Compound & Space group & Case & Theory & Remark & Result \\
\hline
Sr$_{2}$NiH$_{4}$ & I4/mmm & - & PBEsol & doubtful & hole effective mass m$_{h}$* harmonically averaged over directions 0.501 m_e \\
Li$_{4}$H$_{16}$PN$_{3}$C$_{4}$O$_{12}$ & P1 & - & r2SCAN+rVV10 & - & hole effective mass m$_{h}$* harmonically averaged over directions 6.606 m_e \\
In2HfBr2I4 & C2/m & -3% biaxial strain in the (100) plane & PBEsol & - & hole effective mass m$_{h}$* harmonically averaged over directions 0.530 m_e; elastic strain energy 7.060 meV/atom; avg. in-plane stress (+ = tension) -1.117 GPa \\
ullmannite-type IrBiSe & - & +1.6% uniaxial deformation along [111], cell otherwise fixed & GLLB-SC & - & hole effective mass m$_{h}$* harmonically averaged over directions 0.304 m_e \\
ZnGeO$_{3}$ ilmenite & - & - & PBEsol & - & hole effective mass m$_{h}$* harmonically averaged over directions 2.107 m_e \\
Cd$_{3}$GeS$_{3}$Te & Amm2 & - & r2SCAN & - & hole effective mass m$_{h}$* harmonically averaged over directions 0.662 m_e; median of the energy distribution of optical transitions 4.473 eV \\
CsIrS2 & R3m & - & r2SCAN+rVV10 & - & hole effective mass m$_{h}$* harmonically averaged over directions 0.910 m_e \\
GdAgS$_{2}$ & R$\bar{3}$m & - & HSE06 & doubtful & hole effective mass m$_{h}$* harmonically averaged over directions 0.345 m_e \\
Ca4Ti3O10 & I4/mmm & - & PBEsol & - & hole effective mass m$_{h}$* harmonically averaged over directions 1.258 m_e \\
Mo$_{2}$W$_{2}$S$_{7}$Te & P3m1 & uniaxial [11$\bar{2}$0] strain of -0.8% & r2SCAN+D3(BJ) & - & hole effective mass m$_{h}$* harmonically averaged over directions 1.202 m_e; elastic strain energy 0.883 meV/atom; tension-positive uniaxial stress -1.801 GPa \\
LuIn$_{3}$C$_{3}$ & P6$_{3}$/mmc & - & SG4 & doubtful: the gap is so narrow that the bands may be inverted & hole effective mass m$_{h}$* harmonically averaged over directions 0.122 m_e \\
Be$_{4}$ZnTe$_{5}$ & I$\bar{4}$m2 & - & PBEsol & - & hole effective mass m$_{h}$* harmonically averaged over directions 0.284 m_e \\
C$_{7}$H$_{8}$O$_{2}$Te & P$\bar{1}$ & - & r2SCAN+D3(BJ) & doubtful & hole effective mass m$_{h}$* harmonically averaged over directions 2.255 m_e \\
HgAsP & R3m & - & r2SCAN & - & hole effective mass m$_{h}$* harmonically averaged over directions 0.389 m_e \\
RbPbI3 & R-3c & - & PBEsol & - & hole effective mass m$_{h}$* harmonically averaged over directions 0.224 m_e \\
Sb$_{3}$As$_{5}$O$_{14}$ & P$\bar{1}$ & - & PBEsol & - & hole effective mass m$_{h}$* harmonically averaged over directions 1.759 m_e \\
CdSr$_{2}$MoO$_{5}$ & Immm & - & r2SCAN & doubtful & hole effective mass m$_{h}$* harmonically averaged over directions 0.864 m_e \\
SrPbMo$_{2}$O$_{8}$ & I$\bar{4}$ & - & r2SCAN & - & hole effective mass m$_{h}$* harmonically averaged over directions 1.982 m_e \\
Sn$_{2}$Ta$_{2}$O$_{7}$ & C2/m & +3% isotropic strain within the (001) plane & PBEsol & - & hole effective mass m$_{h}$* harmonically averaged over directions 0.962 m_e; elastic strain energy 11.71 meV/atom; avg. in-plane stress (+ = tension) 4.552 GPa \\
C3H12AlN & R3m & +1.2% biaxial strain in the (11-20) plane & LDA & doubtful & hole effective mass m$_{h}$* harmonically averaged over directions 3.090 m_e \\
LiYTi$_{2}$O$_{6}$ & R3 & - & HSE06 & doubtful & hole effective mass m$_{h}$* harmonically averaged over directions 6.133 m_e \\
C$_{4}$H$_{9}$N & P2$_{1}$/c & - & HSE06+D3 & doubtful & hole effective mass m$_{h}$* harmonically averaged over directions 3.296 m_e \\
1T-PtS2 & P-3m1 & +1% biaxial strain in the (10-10) plane & GLLB-SC & - & hole effective mass m$_{h}$* harmonically averaged over directions 0.591 m_e \\
BaMgLa2O5 & Immm & - & PBEsol & doubtful & hole effective mass m$_{h}$* harmonically averaged over directions 2.057 m_e \\
CsAlS$_{2}$ & C2/c & uniaxial [010] strain of -1.5% & PBEsol & - & hole effective mass m$_{h}$* harmonically averaged over directions 1.880 m_e; elastic strain energy 0.457 meV/atom; tension-positive uniaxial stress -0.296 GPa \\
Sn6SSeTe4 & P-3m1 & - & vdW-DF2 & doubtful & hole effective mass m$_{h}$* harmonically averaged over directions 0.090 m_e \\
C$_{12}$H$_{16}$NiO$_{2}$S$_{8}$ & P$\bar{1}$ & - & LDA+U & doubtful & hole effective mass m$_{h}$* harmonically averaged over directions 1.569 m_e \\
Sc$_{2}$In$_{3}$AlN$_{6}$ & P3m1 & - & r2SCAN & - & hole effective mass m$_{h}$* harmonically averaged over directions 0.560 m_e \\
Na$_{4}$CdAs$_{2}$ & R$\bar{3}$m & +1.2% isotropic strain within the (0001) plane & r2SCAN & - & hole effective mass m$_{h}$* harmonically averaged over directions 0.706 m_e; elastic strain energy 1.270 meV/atom; avg. in-plane stress (+ = tension) 0.592 GPa \\
Cs$_{2}$PdHg$_{2}$Cl$_{8}$ & C2/m & - & r2SCAN & doubtful & hole effective mass m$_{h}$* harmonically averaged over directions 4.857 m_e \\
Ag$_{2}$GeS$_{3}$ & Cc & - & r2SCAN & - & hole effective mass m$_{h}$* harmonically averaged over directions 0.372 m_e \\
C$_{2}$N$_{4}$O$_{4}$S$_{3}$ & C2/c & pressure: 1.5 GPa & r2SCAN+rVV10 & - & hole effective mass m$_{h}$* harmonically averaged over directions 2.436 m_e \\